Simulation summary

1. rutile GeO2, Si atom occupying a Ge lattice site adjacent to a Ga atom occupying a Ge lattice site (Si_Ge–Ga_Ge), charge 0, spin 1/2, about Cs symmetry, nucleus: Ge with 6 O at 1.87 to 1.92 Å, 4.27 Å from the atom with the most spin, mean of 2 alike: PBEsol on HSE06 geometries quadrupole coupling eQVzz/h of ⁷³Ge 15.7 MHz, net spin on the atom (in its Voronoi cell) -0.001 electrons